First-principles data

Task: estimate the r2SCAN result for a neutral cobalt-on-scandium antisite defect in Sc3Co2In4 (P-6) (relative to the pure elements, supercell of 27 atoms).
Answer: ΔEf 2.39 eV

Task: estimate the rVV10 result for a neutral vacancy on the niobium sublattice in NbMoS2Se2 (P-1) (relative to the pure elements, supercell of 24 atoms) (remark: doubtful: it relaxed to a cell whose proportions differ from the given one's by over 8%).
Answer: ΔEf 4.88 eV